Calculated properties

When a Ga atom (bonded to 5 O at 1.85 to 2.06 Å) in amorphous In-Ga-Zn-O (In:Ga:Zn = 2:3:1) (defect-free, melt-quenched sample 5) is calculated with r2SCAN with semicore states (remark: such values missed their lab check; a learned potential made the glass), the ⁷¹Ga quadrupolar coupling constant C_Q is -15.5 MHz.
When a Ga atom (with a share of the trapped electrons; neighbours O at 1.81, 1.89 and 1.91 Å; nearest metal In at 2.48 Å; 2.23 Å from the defect) at an O vacancy holding one H (charge -1; as H on metal; the missing O was bonded to 1 In and 2 Ga; nearest metals In at 1.8 Å, Ga at 2.0 Å, Ga at 2.2 Å, Ga at 3.3 Å and Ga at 3.5 Å) in indium gallium oxide (amorphous, 1 In per 5 Ga) is calculated with DFT (r2SCAN) (remark: such values missed their lab check; a learned potential made the glass; metals trap two of the electrons, and in HSE06 such forms are almost never as stable as charge +1), the ⁷¹Ga quadrupolar coupling constant C_Q is -24.4 MHz and the asymmetry η$_{Q}$ of the quadrupole coupling tensor is 0.18.
We ran HSE06 on r2SCAN geometries on a Ga atom (bonded to 4 O; 3.65 Å from the defect) at an O vacancy (charge +2; the missing O was bonded to 2 Ga and 2 Zn; nearest metals Ga at 2.1 Å, Ga at 2.3 Å, Zn at 2.4 Å, Zn at 2.7 Å and Ga at 3.6 Å) in gallium zinc oxide (amorphous, 2 Ga per 1 Zn) (remark: such values missed their lab check; a learned potential made the glass) and found that its ⁷¹Ga quadrupolar coupling constant C_Q is 15.3 MHz.
When a Ga atom (bonded to 4 O at 1.80 to 1.97 Å) in gallium zinc oxide (amorphous, 5 Ga per 1 Zn) (defect-free, melt-quenched sample 7) is calculated with LAK on r2SCAN geometries (remark: such values missed their lab check; a learned potential made the glass), the ⁷¹Ga quadrupolar coupling constant C_Q is 24.0 MHz.
When a Ga atom (bonded to 4 O at 1.82 to 1.87 Å) (the lower in coupling of 2 such) in amorphous In-Ga-Zn oxide (In:Ga:Zn = 1:4:1) (defect-free, quenched sample 8) is calculated with r2SCAN with semicore states (remark: such values missed their lab check; a learned potential made the glass), the ⁷¹Ga quadrupolar coupling constant C_Q is -5.4 MHz.
When a Ga atom (bonded to 4 O; 2.46 Å from the defect) at an O vacancy holding two H (charge +2; as one H on metal and a hydroxyl; the missing O was bonded to 3 Ga; nearest metals Ga at 1.9 Å, Ga at 2.3 Å, Ga at 2.5 Å, Ga at 2.7 Å and Ga at 2.9 Å) in amorphous Ga$_{2}$O$_{3}$ (a-Ga$_{2}$O$_{3}$) is calculated with HSE06 on r2SCAN geometries (remark: such values missed their lab check; a learned potential made the glass), the ⁷¹Ga quadrupolar coupling constant C_Q is 26.5 MHz.
When a Ga atom (bonded to 5 O at 1.84 to 2.20 Å) in amorphous In-Ga oxide (In:Ga = 1:2) (defect-free, quenched sample 4) is calculated with LAK on r2SCAN geometries (remark: such values missed their lab check; a learned potential made the glass), the ⁷¹Ga quadrupolar coupling constant C_Q is 18.0 MHz.